(110) La2AuCu surface (Pmn2_1, No. 31), 7.9 Å thick film; LDA (remark: doubtful: it includes the strain energy of another functional's geometry); surface energy γ: 1.11 J/m²
(10-10) Zr3RuRh2 surface (P-3m1, No. 164), 4.0 Å thick film; r²SCAN+rVV10+SOC (remark: doubtful: it includes the strain energy of another functional's geometry); surface energy γ: 2.20 J/m²
MgAg4Al2 (R-3m), (0001) surface, 20.8 Å film; PET-OMat-S (machine-learned potential); surface energy γ: 0.64 J/m²
(110) Fe2Ir5Ni2 surface (C2/m, No. 12), 10.6 Å thick film; PBEsol (remark: not the ground state); surface energy γ: 3.13 J/m²
(110) Sr2OTe surface (Cmcm, No. 63), 4.1 Å thick film; HISS+SOC (remark: doubtful: it includes the strain energy of another functional's geometry); surface energy γ: 0.51 J/m²
(010) Hf5Zn surface (Cmmm, No. 65), 19.4 Å thick film; r2SCAN; surface energy γ: 2.10 J/m²
(11-20) RbZnP surface (P-6m2, No. 187), 8.1 Å thick film; r²SCAN+D3(BJ); surface energy γ: 0.60 J/m²
(100) SrAg4Ge2 surface (Cmmm, No. 65), 11.0 Å thick film; r2SCAN; surface energy γ: 1.00 J/m²
(100) BaAgSeF surface (P4/nmm, No. 129), 6.5 Å thick film; HSE06; surface energy γ: 0.59 J/m²
(100) RhPt2B surface (Pmmn, No. 59), 8.3 Å thick film; HSE12s (remark: doubtful: it includes the strain energy of another functional's geometry); surface energy γ: 2.01 J/m²
(111) Ni3Sb surface (Pm-3m, No. 221), 4.2 Å thick film; LDA (remark: doubtful: it includes the strain energy of another functional's geometry); surface energy γ: 1.51 J/m²
Cs2PbSn2Te4 (C2/m), (010) surface, 4.4 Å film; PET-MAD-S 1.6 (machine-learned potential); surface energy γ: 0.22 J/m²
(010) NbVO5 surface (P2_1/m, No. 11), 9.2 Å thick film; MACE-MPA-0 (machine-learned potential); surface energy γ: 0.62 J/m²
(110) Mg2La3In4 surface (C2/m, No. 12), 9.0 Å thick film; r2SCAN; surface energy γ: 0.82 J/m²
(10-10) Ti3In3Al2 surface (P-62m, No. 189), 6.4 Å thick film; r²SCAN+rVV10; surface energy γ: 1.62 J/m²
(110) TiNbPdZn surface (P4mm, No. 99), 5.9 Å thick film; r²SCAN+D3(BJ); surface energy γ: 2.33 J/m²